Computed values

Task: estimate the rev-vdW-DF2 result for an adatom of Cl on free-standing monolayer 2H-WS2 (remark: not checked against measurements).
Answer: binding energy of the free neutral atom to the sheet (positive if bound) 0.95 eV

Task: estimate the HSE result for Ti adatom on free-standing monolayer 2H-MoSe$_2$ (remark: not checked against measurements).
Answer: binding energy of the free neutral atom to the sheet (positive if bound) 2.17 eV

Task: estimate the HSE result for intralayer Al interstitial in free-standing monolayer 2H-WSe$_2$ (remark: the same atoms are lower as another defect; not checked against measurements).
Answer: binding energy of the free neutral atom to the sheet (positive if bound) -1.02 eV

Task: estimate the HSE result for a single Ge atom adsorbed on free-standing puckered GeS monolayer (remark: not checked against measurements).
Answer: binding energy of the free neutral atom to the sheet (positive if bound) 2.10 eV